Simulation summary

| Compound | Symmetry | Case | Functional | Remark | Energy of substitution [eV] |
|---|---|---|---|---|---|
| KNO3 | R3m | Ba substituting for K, 1 in 7 | PBE+D3 | doubtful: it includes the strain energy of another functional's geometry | -0.95 |
| MoWS4 | P-6m2 | As substituting for S (next to 3 W), 1 in 16 | MACE-MPA-0+D3(BJ) (machine-learned potential) | - | 1.71 |
| rhombohedral In$_3$GaAs$_4$ | R3m, rhombohedral | lead substituting for gallium (PbGa), 1 in 4 | GGA-PBEsol | - | 1.02 |
| tetragonal GeSiO$_4$ | I-4, tetragonal | indium substituting for silicon (InSi), 1 in 5 | rSCAN | doubtful: it includes the strain energy of another functional's geometry | 7.43 |
| defect chalcopyrite ZnGa$_2$S$_4$ | - | aluminum substituting for zinc (AlZn), 1 in 5 | GGA-PBEsol | - | 0.92 |
| 2H beta-GaSe | - | germanium substituting for gallium (GeGa), 1 in 16 | PBE+D3(BJ) | doubtful | 1.49 |
| tetragonal YPtGa$_3$ | I-4m2, tetragonal | zinc substituting for gallium (ZnGa) (5-fold site), 1 in 15 | PET-MAD-S 1.6 (machine-learned potential) | - | 0.19 |
| hexagonal TaWSe$_4$ | P-6m2, hexagonal | iodine substituting for selenium (ISe) (next to 3 W), 1 in 16 | PBE+D3(BJ) | - | 0.83 |